Q: What does rSCAN give for trigonal Al₆P₅As [P3m1] (under 3 GPa)?
A: The hole effective mass (harmonic mean over directions) is 0.414 m_0.

Q: What does TPSS give for ScGe2TaO6 [Fm-3m] (at 1.5 GPa) (remark: doubtful)?
A: The hole effective mass (harmonic mean over directions) is 1.560 m_0.

Task: estimate the LDA result for monoclinic SnGe₃SSe₃ [Pm] (under 2 GPa).
Answer: hole effective mass (harmonic mean over directions) 0.275 m_0

Q: What does TPSS give for monoclinic ZrSiGeO₆ [P2] (remark: doubtful)?
A: The hole effective mass (harmonic mean over directions) is 2.649 m_0.

Task: estimate the r²SCAN+rVV10 result for monoclinic Ta₂ScLuO₈ [C2].
Answer: hole effective mass (harmonic mean over directions) 2.145 m_0

Task: estimate the LDA result for CaZnC2O6 [R-3].
Answer: hole effective mass (harmonic mean over directions) 2.177 m_0

Q: What does r²SCAN+D3(BJ) give for a sheet of SnSSe (+3% biaxial strain in its plane)?
A: The hole effective mass (harmonic mean over directions) is 0.587 m_0, the total energy per atom referenced to zero strain is 18.80 meV per atom and the avg. in-plane σ_2D (tension > 0) is 2.439 N/m.

Q: What does PW91 give for a 2D sheet of MoW₃S₇Te (+2.4% equibiaxial in-plane strain)?
A: The hole effective mass (harmonic mean over directions) is 1.743 m_0.

Q: What does vdW-DF-cx give for Mg8S5Se3 [P3m1]?
A: The hole effective mass (harmonic mean over directions) is 0.773 m_0.

Task: estimate the PBE+D3(BJ) result for tetragonal Na₂Tl₂OBr₂ [I4/mmm].
Answer: hole effective mass (harmonic mean over directions) 0.551 m_0

Task: estimate the LDA result for rhombohedral Al₂PAs [R3m].
Answer: hole effective mass (harmonic mean over directions) 0.261 m_0

Task: estimate the LDA result for rhombohedral Ga₂InScO₆ [R3] ((0001)-plane biaxial strain: -1.5%) (remark: doubtful).
Answer: hole effective mass (harmonic mean over directions) 1.788 m_0